DFT results

At the r²SCAN level, gallium-site tin adjacent to the hydrogen interstitial in gallium nitride GaN (charge state 0, Cs symmetry) shows a H–Sn bond length at the defect (72-site supercell, single k-point) of 1.823 Å and a total spin moment m_spin of 0 μ_B.